Computed values

gaseous SiMe3(OH) (name: hydroxytrimethylsilane) was studied in ωB97M-V without VV10//ωB97X-D3(BJ), where its dipole moment equals 1.31 D.

an isolated Cu⁰–Hf⁰ atom pair (lowest electronic state found, positive if the Hf end is positive) was studied in scalar-relativistic r²SCAN, where its dipole moment (0.35 Å apart) equals -0.89 D, its dipole moment (0.4 Å apart) equals 1.51 D, its dipole moment (0.45 Å apart) equals 1.46 D, its dipole moment (0.5 Å apart) equals 1.23 D, its dipole moment (0.6 Å apart) equals 3.79 D and its dipole moment (0.7 Å apart) equals 3.94 D.